Simulation summary

PBEsol run on LiCaP (P-6m2) finished: E_f = -0.91 eV atom⁻¹